Crystal  Space group  Case  Theory  Remark  Result
zinc-blende ZnSe  F-43m  Ti on Zn's site  DD-RSH-CAM  a charge may not be stable; this method missed its lab check  highest stable charge 2 e
gas-phase dissociative electron attachment e⁻ + EtCpH → C6H7⁻ (SMILES [CH2]C1=CC=CC1) + CH3  -  parent molecule: 1-ethylcyclopentadiene  CCSD(T)//ωB97X-D3(BJ)  not checked against measurements  thermochemical threshold energy at 0 K 2.42 eV
indium arsenide InAs  -  manganese replacing indium  DD-RSH-CAM  -  distance from the Mn atom to its nearest neighbour, As (charge 0) 2.56 Å; displacement of the Mn atom from the lattice site (charge 0) 0.06 Å; distance from the Mn atom to its nearest neighbour, As (charge -1) 2.57 Å; displacement of the Mn atom from the lattice site (charge -1) 0.07 Å
amorphous In-Ga-Zn oxide (In:Ga:Zn = 2:1:2)  -  H atom (neighbours Zn at 1.54 Å (which has 3 O), Zn at 1.94 Å (4 O); nearest O at 2.48 and 2.51 Å) at interstitial H (charge -1; as H on metal; nearest metals Zn at 1.5 Å, Zn at 1.9 Å, Zn at 2.3 Å, In at 2.7 Å and Zn at 3.3 Å)  LAK on r2SCAN geometries  such values missed their lab check, which had only other elements; a learned potential made the glass; usually not the lowest form at this charge; includes a lasting rearrangement of the glass  quadrupole coupling C_Q of ²H 0.072 MHz; field-gradient asymmetry η 0.21
MnP-type NiSi  -  gallium–vacancy pair moving on the nickel sublattice, path: the lowest for long-range travel along one line  RPBE  a rival form or path lies close; not checked against measurements  lowest principal value of the saddle's elastic dipole less the ground state's orientation average (positive if it expands the crystal) 1.5 eV; middle principal value of the saddle's elastic dipole less the ground state's orientation average (positive if it expands the crystal) 7.7 eV; highest principal value of the saddle's elastic dipole less the ground state's orientation average (positive if it expands the crystal) 12.2 eV
non-crystalline SiC hydrogenated to 42 at.% H (cell formula Si40C44H60)  -  one triplet O2 molecule, lowest-energy interstitial site of one cell, centre 2.07 Å from the nearest pristine host atom, shortest contact with the host O···H 1.97 Å  r2SCAN on r2SCAN+rVV10 geometries  not checked against measurements; the glass is a bond-switching model; the search can miss sites where the gas takes an electron or reacts  solution energy (from the free gas, negative if bound) 0.37 eV
bare Cu(111)  -  reaction C4H10O3P* → C4H9* + HO3P* at a full inhibitor layer of butylphosphonic acid (bound by BuPO3H2 → PC4H10O3* + ½ H2; 5.4 per nm²), 1.48 nm² cell  transition-state theory on r2SCAN+rVV10  this method missed its lab check on layers' densities and losses; a higher saddle may lie on the way; a surface atom is also pulled from its site; other bonds change too; with estimated vibrations  log10 of the prefactor of the forward reaction in s⁻¹ (250 °C) 13.2; log10 of the rate constant of the forward reaction in s⁻¹ (250 °C) -14.7
isolated neutral Mg–Pb atom pair  -  classical trajectories on the repulsive branch of the lowest potential curve found, at the stated c.m. energy  scalar-relativistic MP2  not checked against measurements  momentum-transfer cross section (at 100 eV) 4.12 Å²
4H-SiC  -  pair made of nitrogen in an interstitial position and nitrogen in an interstitial position, 4H polytype, charge +1, spin 1/2, about C1 symmetry, nucleus: C with 4 Si at 1.79 to 1.90 Å, 2.81 Å from the atom with the most spin  HSE06  this charge is never the stable one  isotropic ¹³C hyperfine coupling a 17.9 MHz; axial ¹³C hyperfine coupling b (A∥ = a + 2b) 3.72 MHz; net spin on the atom (in its Voronoi cell) 0.032 electrons; net s spin on the atom (in its PAW sphere) 0.003 electrons; net p spin on the atom (in its PAW sphere) 0.019 electrons
wurtzite AlN doped with 33.3% La on the cation sites  -  (0001) layer biaxially strained by -2%, one quasi-random Al32La16N48 structure, one polar domain  r2SCAN+rVV10  not checked against measurements  elastic constant C11 219 GPa; elastic constant C12 130 GPa; elastic constant C13 104 GPa; elastic constant C33 244 GPa; elastic constant C44 40 GPa
C2H4* + O* → CH2CH* + OH* on Ru(10-11)  -  -  harmonic transition-state theory on r2SCAN+rVV10//rev-vdW-DF2  the same calculation in rev-vdW-DF2 missed its lab check on barriers  log10 of the forward rate constant in s⁻¹ (200 °C, per site at unit coverages) 1.3; log10 of the forward rate constant in s⁻¹ (300 °C, per site at unit coverages) 3.4; log10 of the forward rate constant in s⁻¹ (400 °C, per site at unit coverages) 4.8; log10 of the backward rate constant in s⁻¹ (300 °C, per site at unit coverages) 5.2
amorphous SiO2 film surface with an areal OH density of 4.1/nm²  -  reaction O-H* + HfCl4 → O-HfCl3* + HCl at a full inhibitor layer of butylphosphonic acid (bound by BuPO3H2 + OH* → PC4H10O3* + H2O; 3.4 per nm²), 1.45 nm² surface unit cell  rev-vdW-DF2//r2SCAN+rVV10  not checked against measurements; an unconfirmed saddle; one patch of a glass that a learned potential made; the slab has a lower form  transition-state energy (relative to the separated reactants) 0.79 eV; activation barrier (from the adsorbed state) 2.41 eV; shift of the transition-state energy by the inhibitor (inhibited less uninhibited surface, each at its best site) 1.25 eV
cubic Ir  Fm-3m  arsenic replacing iridium at the intrinsic stacking fault on the (111) plane  r²SCAN  this method missed its lab check  change in the fault energy per 1% of sites (estimated for a dilute random solution) -19.6 mJ/m²
amorphous In-Ga-Zn-O (In:Ga:Zn = 1:4:1)  -  Ga atom (bonded to 6 O at 1.91 to 2.33 Å), non-defective cell, melt-quench realization 1  HSE06 on r2SCAN geometries  such values missed their lab check; a learned potential made the glass  quadrupole coupling C_Q of ⁷¹Ga -14.0 MHz
non-crystalline Ga2O3  -  O atom (neighbours Ga at 1.87 Å (which has 4 O), Ga at 1.90 Å (4 O), Ga at 2.13 Å (4 O); 2.45 Å from the defect) at an O vacancy (charge +1; the missing O was bonded to 3 Ga; nearest metals Ga at 1.8 Å, Ga at 1.9 Å, Ga at 2.6 Å, Ga at 3.1 Å and Ga at 3.5 Å)  r²SCAN  not checked against measurements; a learned potential made the glass; this form is never the stable one in HSE06  isotropic ¹⁷O hyperfine coupling -111 MHz; principal ¹⁷O hyperfine value (smallest in size) -102 MHz; principal ¹⁷O hyperfine value (middle in size) -102 MHz; principal ¹⁷O hyperfine value (largest in size) -130 MHz
electron-attachment-induced cleavage of vapor-phase TaCl4Br into neutral TaCl3Br and the atomic chlorine anion  -  -  ωB97M-V//ωB97X-D3(BJ)  not checked against measurements  thermochemical threshold energy at 0 K -0.09 eV
V_O with 2 N substituting for 2 adjacent O, near the amorphous Al2O3/amorphous In3GaZn2O8 interface  -  0.4 angstroms inside the In3GaZn2O8 (amorphous) from interface 1  TASK  one site in one model; a metastable level in HSE06; the glass itself may hold the carrier; includes a wider rearrangement of the stack; a broken-symmetry spin state; the same calculation in HSE06 missed its lab check  transition level above valence band of amorphous In3GaZn2O8 (+2/+1) 0.36 eV
α-Ti  -  aluminum–vacancy pair moving on the titanium sublattice, path: the lowest for long-range travel within one plane  r²SCAN  a rival form or path lies close; the same calculation in PBEsol missed its lab check  migration volume (positive if pressure raises the barrier) 1.2 Å³; slope of the migration barrier with tensile biaxial strain in the (001) plane -52 meV/%; slope of the migration barrier with tensile strain under uniaxial stress along [100] (minimum over orientations) -64 meV/%; slope of the migration barrier with tensile strain under uniaxial stress along [100] (maximum over orientations) 79 meV/%
amorphous Ga-Zn oxide (Ga:Zn = 1:5)  -  O vacancy (charge +1; the missing O was bonded to 4 Zn; nearest metals Zn at 1.8 Å, Zn at 1.9 Å, Zn at 2.4 Å, Zn at 3.0 Å and Zn at 3.1 Å)  HSE06  not checked against measurements; a learned potential made the glass  energy relative to the mean of the two neighbouring charge states (positive if this form is never stable) 0.51 eV
dissociation of AsOF3 into AsF3 and O in the gas phase  -  -  r2SCAN-D4//ωB97X-D3(BJ)  not checked against measurements  bond dissociation energy at 0 K 2.86 eV
amorphous In-Ga-Zn-O (In:Ga:Zn = 2:1:1)  -  O atom (neighbours Ga at 1.82 Å (which has 4 O), In at 2.19 Å (6 O), In at 2.34 Å (6 O), In at 2.35 Å (5 O)), pristine, quenched model 4, 1 eV broadening, energies calibrated against the measured ZnO peak  LAK with a full core hole on r2SCAN geometries  not checked against measurements; a learned potential made the glass  peak cross-section of the O K-edge absorption (1st of 2 peaks) 1.05 Mb; peak cross-section of the O K-edge absorption (2nd of 2 peaks) 0.68 Mb
N-covered NiAl(110) at a coverage of 17.3 N atoms/nm², starting from the clean surface  -  surface unit cell of 0.92 nm²  rev-vdW-DF2//r2SCAN+rVV10  a rebuilt layer, which a real surface needn't reach; r2SCAN+rVV10 missed its lab check on level shifts  work function 4.96 eV; change in work function from the unmodified surface 0.08 eV
the aqueous cleavage of the Si-N bond of Si(NH2)-NH at a corner of the cage Si4(NH)6, whose other corners bear H (a cluster model of silicon nitride) by H3PO4  -  3 further explicit waters, etchant at 1 mol/L, direct path with no adduct  r2SCAN-D4/SMD//B3LYP-D4  this method missed its lab check  Gibbs energy of the reactant complex relative to the separated reactants (25 °C) -16.7 kJ/mol; Gibbs energy of the transition state relative to the separated reactants (Si-O forms and Si-N breaks, 25 °C) 5.2 kJ/mol; Gibbs energy of the product complex relative to the separated reactants (25 °C) -152.7 kJ/mol
interstitial N at the metastable form of the coincidence interface of RuAl(110) with O-terminated α-quartz SiO2(0001)  -  one solute atom per 1.26 nm², matched at 10:6 surface cells, rotated by 0°, SiO2 strained by 1.1% and -1%  PBEsol  the same calculation in r2SCAN missed its lab check; an idealized interface, with no sites tried inside the SiO2; the partner has distorted; the clean interface may be only metastable; the interface was relaxed in a higher electronic state; the conductor would break within itself first; the fracture surfaces are metastable; the bare oxygen-rich face may have a lower form  Rice-Wang change in the work of separation per solute atom (negative if embrittling) (solute on the RuAl fracture surface) 0.18 eV